Within r²SCAN+U, CaGdAlTiO₆ (Pc) is found to have a formation energy of -3.56 eV/atom.